DFT results

Compound  Symmetry  Method  Compression modulus [GPa]
In4 Pr1 Rh1  Cmcm, orthorhombic  r2SCAN+rVV10  82
C2 Si1 Zr4  Cmcm, orthorhombic  r²SCAN  168
Ba1 O3 Te1  P2₁/m, monoclinic  r2SCAN+rVV10  53
Ruddlesden–Popper Ba₃Zr₂O₇  -  r²SCAN  130